Computed values

## a-InGaZnO4 (low density, 5.24 g/cc), O atom (bonded to 1 In, 1 Ga and 1 Zn; 2.86 Å from the defect) at interstitial H (charge -1; as H on metal; nearest metals Zn at 1.7 Å, Zn at 1.8 Å, In at 3.1 Å, In at 3.4 Å and Zn at 3.7 Å)
LAK on r2SCAN geometries results
remark: such values missed their lab check; a learned potential made the glass; the structure isn't a minimum in HSE06; usually not the lowest form at this charge; includes a lasting rearrangement of the glass
¹⁷O C_Q: 4.04 MHz